First-principles data

| Crystal | Symmetry | Method | Remark | ΔE$_f$ [eV per atom] | lab value |
|---|---|---|---|---|---|
| Cd$_2$Pb$_2$STe$_3$ | P3m1 | DFT-PBEsol | - | -0.31 | - |
| CV2 | P-3m1 | DFT-PBEsol | - | -0.54 | CV2 (phase not stated): formation enthalpy = -147.4 kJ/mol |
| Li$_4$Br$_2$IClF$_4$ | Amm2 | PBEsol+D3 | doubtful: it includes the strain energy of another functional's geometry | -1.91 | - |
| stannite-type Ag$_2$ZnSnS$_4$ | - | DFT (LDA) | - | -0.43 | - |
| HfSnGe$_2$O$_8$ | C2/m | DFT-r2SCAN | - | -2.24 | - |
| BaIrRhP$_2$ | I$\bar{4}$m2 | PET-OMat-S (machine-learned potential) | - | -0.93 | - |
| CsRbZn$_2$I$_6$ | Cm | DFT (LDA) | doubtful: it relaxed to a cell whose proportions differ from the given one's by over 8% | -1.32 | - |
| In5GaAs6 | P-4m2 | DFT (LDA) | - | -0.22 | - |
| Sc$_3$Ru$_2$Pt | Cmmm | DFT-PBEsol | - | -0.82 | - |
| InNiSn | F$\bar{4}$3m | DFT-PBEsol | - | -0.23 | - |
| YAgF4 | P4/mmm | DFT-HSE06 | - | -3.27 | - |
| In$_4$BSb$_5$ | R3m | PET-OMat-S (machine-learned potential) | - | 0.16 | - |
| AlZrTa | Cmme | DFT-PBEsol | - | -0.04 | - |
| Rh$_5$Ru | P4/mmm | PET-OMAD-S (machine-learned potential) | - | 0.01 | - |
| LiBaInSb$_2$ | I$\bar{4}$m2 | SOGGA11 | - | -0.79 | - |
| C6N6O3 | P63/m | rVV10 | - | 0.00 | - |
| K3SbTe4 | I-43m | vdW-DF-C09 | - | -0.72 | - |
| Zn$_2$HgAsI$_3$ | Pm | DFT-PBEsol | - | -0.46 | - |
| Hf$_2$Zr$_3$Rh | R$\bar{3}$m | OFR2 | - | -0.20 | - |
| RbKScF$_5$ | Pmmm | TM | - | -3.44 | - |
| K$_3$MgZnBiO$_6$ | C2 | r2SCAN+rVV10 | doubtful: it includes the strain energy of another functional's geometry | -1.76 | - |
| TaIr7 | Fm-3m | DFT-HSE06 | - | -0.36 | - |
| YRuSi | P4/nmm | revTPSS | doubtful: it includes the strain energy of another functional's geometry | -0.88 | - |
| Bi$_2$O$_2$S | P$\bar{3}$m1 | LAK | doubtful: it includes the strain energy of another functional's geometry | -1.03 | - |
| Na$_2$MnSnSTe$_3$ | Cm | vdW-DF | doubtful: it includes the strain energy of another functional's geometry | -0.56 | - |
| Al$_2$C | P$\bar{3}$m1 | RPA@r2SCAN | - | -0.13 | - |
| Mg$_5$S$_3$SeTe | R3m | MACE-MPA-0 (machine-learned potential) | - | -1.25 | - |
| Li2BaSbP | I4mm | DFT-HSE06 | doubtful: it includes the strain energy of another functional's geometry | -0.89 | - |
| Ga3AsSb2 | Imm2 | DFT (LDA) | doubtful: it includes the strain energy of another functional's geometry | -0.18 | - |
| LaCu2Al3 | P6/mmm | DFT (LDA) | - | -0.45 | - |
| zeta′-Au$_5$Sn | - | r2SCAN+SOC | - | 0.00 | formation enthalpy = -34.8 kJ/mol (ζ′, hcp) |
| Pt$_5$Cd | C2/m | DFT-HSE06 | - | -0.19 | - |